{"compound": "(Ca, Zr)-codoped w-GaN with Ca on 25% and Zr on 25% of cation sites", "system": "zero pressure, single Ga24Ca12Zr12N48 SQS realization, uniform (no nucleation or domain walls) switching through the layered hexagonal structure", "method": "DFT-r2SCAN", "remark": "the same calculation in r2SCAN+rVV10 missed its lab check; real films switch at far lower fields", "intrinsic coercive field from the path's steepest slope (forward) [MV/cm]": 12.3, "intrinsic coercive field from the path's steepest slope (backward) [MV/cm]": 13.6}